Calculated properties

Task: estimate the r2SCAN+rVV10 result for the Ni-Ga compound NiGa (P6/mmm).
Answer: mean energy of a set of vacancies 1.85 eV